Computed values

Formula, Space group, Case, Functional, Remark, Result
Sc5Te2, #63, "neutral vacancy on the scandium sublattice (site 2 of 5), calculated in a cell of 28 atoms", SG4, -, density of states within about 0.4 eV of the Fermi energy 1.015 states/eV per atom
LaHf2Ir2, #139, "platinum on the iridium site, 10% Pt substitution", r2SCAN, -, density of states within about 0.4 eV of the Fermi energy 0.759 states/eV per atom
HfZrCTe, #186, "neutral hafnium-on-zirconium antisite defect, calculated in a cell of 32 atoms", PBEsol, -, density of states within about 0.4 eV of the Fermi energy 0.254 states/eV per atom
AuCu6Ga, #187, -, PBEsol, -, density of states within about 0.4 eV of the Fermi energy 0.273 states/eV per atom
RuAl5, #140, "silicon on the aluminum site (2-fold site), 10% Si substitution", HSE06, -, density of states within about 0.4 eV of the Fermi energy 0.307 states/eV per atom
Ca2Cu3ZnGa4, #115, "aluminum on the gallium site (site 3 of 3), 1 of 16 replaced", r2SCAN, "doubtful: the cells may differ in a second way, such as a distortion that only some of them made, so their differences needn't come from the stated change", density of states within about 0.4 eV of the Fermi energy 0.391 states/eV per atom
MgAlB4, #191, "thallium on the aluminum site, 1 of 4 replaced", LDA, -, density of states within about 0.4 eV of the Fermi energy 0.145 states/eV per atom
Sr4Mg3Al, #123, "neutral strontium-on-magnesium antisite defect (8-fold site), calculated in a cell of 32 atoms", MS-B86bl, -, density of states within about 0.4 eV of the Fermi energy 0.782 states/eV per atom
Ni3AuO, #221, -, r2SCAN, -, density of states within about 0.4 eV of the Fermi energy 1.255 states/eV per atom
VTe2, #164, -, r2SCAN, -, density of states within about 0.4 eV of the Fermi energy 0.722 states/eV per atom; spin polarization P close to the Fermi level 71.71 %; largest single-site spin moment (m_max) 1.618 μ_B
PdNb2Se6, C2/m, -, rev-vdW-DF2, -, density of states within about 0.4 eV of the Fermi energy 0.237 states/eV per atom
Ti2Ru3Ga, #123, "neutral vacancy on the ruthenium sublattice (next to 8 Ti), calculated in a cell of 24 atoms", BEEF-vdW, doubtful, density of states within about 0.4 eV of the Fermi energy 0.558 states/eV per atom